DFT results

HgBe3S4 [Cm]
functional: PBE
mean Be-site bond distance (CN = 4): 2.172 angstrom